{"compound": "KBa2CrNbReO9", "space_group": "P3m1", "system": "double counting: fixed, bands: r2scan, kelvin: 600", "method": "r²SCAN+DMFT at 600 K with a fixed double counting, paramagnetic, with an assumed rate for phonons", "remark": "sensitive to the assumed scattering", "paramagnetic-state thermoelectric power at 600 K from dynamical mean-field theory [μV/K]": -22}
{"compound": "SrMn2GaAs3", "space_group": "R3m", "system": "j: 1.1, double counting: fixed, bands: r2scan, kelvin: 600", "method": "r²SCAN+DMFT at 600 K with J = 1.1 eV and a fixed double counting, paramagnetic, with an assumed rate for phonons", "remark": "with mostly assumed scattering, and sensitive to the k-mesh", "paramagnetic-state thermoelectric power at 600 K from dynamical mean-field theory [μV/K]": -36}